PtSnTe (Pca2₁, orthorhombic) by hybrid DFT (HSE06) => E_form -0.64 eV/atom